Calculated properties

When the (100) surface of TaNbN2 (Imm2) (7.3 Å film) is calculated with PBEsol, the E_surf is 3.31 J/m2. We ran LDA on a (100)-oriented Ge3Si2Sn surface (I-4m2, no. 119) (H-terminated 8.2 Å slab) and found that its E_vac − E_CBM is 3.34 eV.